Simulation summary

Cr3Ga4 [C2/m, no. 12], antimony substituting for chromium (Sb_Cr) (next to 5 Cr and 7 Ga), 1 in 18
functional: DFT (r2SCAN)
remark: doubtful: the reference from which the result counts may be unsound
substitutional energy: 0.29 eV

TaIr2, (010) film, about 12 Å thick, with Au for the outermost Ir
functional: hybrid DFT (HSE06)
vacuum work function: 4.79 eV

Ni3Sn [I4/mmm, no. 139], (100) surface plane, 5.6 Å film
functional: DFT (LDA)
DOS within ~0.2 eV of EF: 1.295 states/eV per atom

Al3Cu3Ti2 [Pmmm, no. 47], neutral copper on the titanium site (Cu_Ti), 32-atom cell, from the pure elements
functional: SevenNet-l3i5 (machine-learned potential)
formation energy: 0.93 eV